DFT results

Pd2P (space group Cmc2_1) by r²SCAN => volume 14.7 Å³/atom
BeCdPb2As4 (space group I-4), -3.6% [110] uniaxial strain by GGA-PBEsol => density of states within about 0.2 eV of the Fermi level 0.091 states/eV per atom, energy relative to the unstrained cell 7.731 meV/atom, uniaxial stress, positive in tension -2.633 GPa
ZnCdHg4S2Se4 (space group Cm), biaxially strained by +1.5% in the (100) plane by vdW-DF2 => volume 31.2 Å³/atom
B2 MnNi by r2SCAN+rVV10 => theoretical band gap 0.00 eV; vs experiment: MnNi (L1_0, P4/mmm): band gap 0 eV (a metal, no gap)
HfZr2VN4 (space group C2) by r²SCAN (remark: doubtful) => energy of formation -1.75 eV/atom
In2B4PSb5 (space group P3m1) by PET-MAD-S 1.6 (machine-learned potential) => volume 22.0 Å³/atom
Rb2TiBrCl5 (space group I4mm) by r²SCAN => theoretical smallest direct gap 2.162 eV
nickel carbodiimide (space group P6_3/mmc), with the lattice vectors of PbCN2 by PBEsol+SOC => net moment 0.49 μB/atom